{"compound": "La2Ta2O7F2", "space_group": "C2/m", "system": "at 600 K", "method": "DFT-r2SCAN", "frequency at 50% cumulative lattice thermal conductivity [1/cm]": 67, "frequency at 90% cumulative lattice thermal conductivity [1/cm]": 334}
{"compound": "Se2F", "space_group": "P1", "system": "at 300 kelvin", "method": "r2SCAN+rVV10", "frequency at 50% cumulative lattice thermal conductivity [1/cm]": 30, "frequency at 90% cumulative lattice thermal conductivity [1/cm]": 103}
{"compound": "rock-salt CaO", "space_group": "Fm-3m", "system": "at 600 kelvin", "method": "DFT-r2SCAN", "frequency at 50% cumulative lattice thermal conductivity [1/cm]": 156, "frequency at 90% cumulative lattice thermal conductivity [1/cm]": 286}
{"compound": "Bi2SiO5", "space_group": "C2/c", "system": "at 300 kelvin", "method": "DFT-r2SCAN", "frequency at 50% cumulative lattice thermal conductivity [1/cm]": 50, "frequency at 90% cumulative lattice thermal conductivity [1/cm]": 383}